formula; space group; theory; ρ_RPA [g/cc]; measured
HfCuGa; P63/mmc; derived from the RPA on the volume (on r2SCAN's orbitals); 10.87; -
AlSiO3; P-31m; derived from the RPA on the volume (on r2SCAN's orbitals); 3.16; -
LaNi2H6; P6/mmm; derived from the RPA on the volume (on r2SCAN's orbitals); 5.934; -
orthorhombic LaScO₃; -; derived from the RPA on the volume (on r2SCAN's orbitals); 5.80; density = 5.786 g/cm³ (perovskite, from unit-cell volume)